Simulation summary

compound	space group	functional	band gap pressure coefficient [meV/GPa]	theoretical band-gap deformation potential dE_g/d ln V [eV]	theoretical volume deformation potential of the minimum direct band gap [eV]	hydrostatic bulk modulus [GPa]
(NH4)4P2O7	No. 15	r2SCAN+rVV10	106	-4.40	-5.14	41.5